With CCSD(T)//ωB97X-D3(BJ), we obtain for the fragmentation of gaseous Pb(OH)<sub>4</sub> into Pb(OH)<sub>3</sub> and OH⁻ upon electron capture (remark: not checked against measurements) a thermochemical threshold energy at 0 K of 0.84 eV.
With CCSD(T)//ωB97X-D3(BJ), we obtain for dissociative attachment of a free electron to an isolated IrCl molecule producing Ir and Cl⁻ (remark: not checked against measurements) a thermochemical threshold energy at 0 K of -0.07 eV.
With ωB97M-V//ωB97X-D3(BJ), we obtain for the gas-phase dissociative electron attachment e⁻ + SnCp → Sn + Cp⁻ (remark: not checked against measurements; an atom's spin-orbit lowering may be too small) a thermochemical threshold energy at 0 K of 0.54 eV.
With r2SCAN-D4//ωB97X-D3(BJ), we obtain for the gas-phase dissociative ionization e⁻ + BCl2(NEtMe) → BCl2⁺ + NEtMe + 2 e⁻ (remark: not checked against measurements) a thermochemical threshold energy at 0 K of 12.41 eV.
Calculations on the gas-phase dissociative ionization e⁻ + InHMe2 → InHMe⁺ + CH3 + 2 e⁻ with B2GP-PLYP-D3(BJ)//ωB97X-D3(BJ) (remark: not checked against measurements) yield a thermochemical threshold energy at 0 K of 8.85 eV.
Calculations on the gas-phase dissociative electron attachment e⁻ + Ru(allyl)(CO)2 → Ru(CO)2⁻ + allyl with B2GP-PLYP-D3(BJ)//ωB97X-D3(BJ) (remark: not checked against measurements) yield a thermochemical threshold energy at 0 K of 1.71 eV.
With r2SCAN-D4//ωB97X-D3(BJ), we obtain for the gas-phase dissociative ionization e⁻ + InMe(Me-amd) → In(Me-amd) + CH3⁺ + 2 e⁻ (Me-amd: N,N'-dimethylacetamidinato) (remark: not checked against measurements) a thermochemical threshold energy at 0 K of 11.02 eV.
Calculations on the gas-phase dissociative electron attachment e⁻ + InMe2(OiPr) → InMe(OiPr)⁻ + CH3 with CCSD(T)//ωB97X-D3(BJ) (remark: not checked against measurements) yield a thermochemical threshold energy at 0 K of 0.81 eV.
With B2GP-PLYP-D3(BJ)//ωB97X-D3(BJ), we obtain for the B⁺ + OH⁻ ion-pair channel in electron collisions with gas-phase B(OH) (remark: not checked against measurements) a thermochemical threshold energy at 0 K of 13.40 eV.
With CCSD(T)//ωB97X-D3(BJ), we obtain for the gas-phase dissociative electron attachment e⁻ + SnMe2(vinyl) → SnMe2 + C2H3⁻ (remark: not checked against measurements) a thermochemical threshold energy at 0 K of 1.35 eV.
Calculations on the gas-phase dissociative electron attachment e⁻ + Sc(SiH3)Cl2 → Sc(SiH3)Cl⁻ + Cl with CCSD(T)//ωB97X-D3(BJ) (remark: not checked against measurements) yield a thermochemical threshold energy at 0 K of 3.81 eV.
Calculations on the electron-attachment-induced fragmentation of vapor-phase GeFCl<sub>2</sub> into GeCl<sub>2</sub>⁻ and neutral F with PBE0-D3(BJ)//ωB97X-D3(BJ) (remark: not checked against measurements) yield a thermochemical threshold energy at 0 K of 1.66 eV.
Calculations on the gas-phase dissociative electron attachment e⁻ + SnMeF2 → SnF2⁻ + CH3 with CCSD(T)//ωB97X-D3(BJ) (remark: not checked against measurements) yield a thermochemical threshold energy at 0 K of -0.34 eV.
With CCSD(T)//ωB97X-D3(BJ), we obtain for the gas-phase dissociative electron attachment e⁻ + HfEtCl → HfCl⁻ + C2H5 (remark: not checked against measurements; the spin-orbit correction may lower a closed shell slightly too much) a thermochemical threshold energy at 0 K of 2.55 eV.
Calculations on the gas-phase ion-pair formation e⁻ + Ge(vinyl) → Ge⁺ + C2H3⁻ + e⁻ with PBE0-D3(BJ)//ωB97X-D3(BJ) (remark: not checked against measurements) yield a thermochemical threshold energy at 0 K of 10.31 eV.
With r2SCAN-D4//ωB97X-D3(BJ), we obtain for H⁻ production by DEA to gas-phase BH<sub>2</sub>(SiH<sub>3</sub>) with BH(SiH<sub>3</sub>) as the neutral fragment (remark: not checked against measurements) a thermochemical threshold energy at 0 K of 3.43 eV.
Calculations on the gas-phase electron–MoCl(OH) collision process yielding the Mo(OH)⁺ fragment ion, a neutral Cl atom and 2 free electrons with CCSD(T)//ωB97X-D3(BJ) (remark: not checked against measurements) yield a thermochemical threshold energy at 0 K of 11.81 eV.
With B2GP-PLYP-D3(BJ)//ωB97X-D3(BJ), we obtain for the gas-phase dissociative electron attachment e⁻ + AcOnBu → CH3CH2CH2CH2OCO⁻ + CH3 (parent molecule: butyl acetate) (remark: not checked against measurements) a thermochemical threshold energy at 0 K of 2.63 eV.
With PBE0-D3(BJ)//ωB97X-D3(BJ), we obtain for ion-pair production in the gas phase (e + GeF<sub>2</sub>Cl<sub>2</sub> → GeFCl<sub>2</sub>⁺ + F⁻ + e) (remark: not checked against measurements) a thermochemical threshold energy at 0 K of 10.68 eV.
Calculations on the gas-phase dissociative ionization e⁻ + SbEt3 → SbEt2 + C2H5⁺ + 2 e⁻ with PBE0-D3(BJ)//ωB97X-D3(BJ) (remark: not checked against measurements) yield a thermochemical threshold energy at 0 K of 10.46 eV.
With PBE0-D3(BJ)//ωB97X-D3(BJ), we obtain for the gas-phase dissociative ionization e⁻ + GaMe3(AsH3) → GaMe3⁺ + AsH3 + 2 e⁻ (remark: not checked against measurements) a thermochemical threshold energy at 0 K of 8.71 eV.
Calculations on the gas-phase dissociative electron attachment e⁻ + BF3(PMe3) → BF2(PMe3)⁻ (as loosely held pieces) + F with r2SCAN-D4//ωB97X-D3(BJ) (remark: not checked against measurements) yield a thermochemical threshold energy at 0 K of 6.68 eV.
With r2SCAN-D4//ωB97X-D3(BJ), we obtain for the appearance of Cl⁺ from gaseous MoHCl<sub>2</sub> under electron impact (co-products: MoHCl + 2 e⁻) (remark: not checked against measurements) a thermochemical threshold energy at 0 K of 17.04 eV.
With PBE0-D3(BJ)//ωB97X-D3(BJ), we obtain for the gas-phase dissociative ionization e⁻ + Ru(EtCp)Me → RuMe + EtCp⁺ + 2 e⁻ (remark: not checked against measurements; a ground state's spin is unsure) a thermochemical threshold energy at 0 K of 11.57 eV.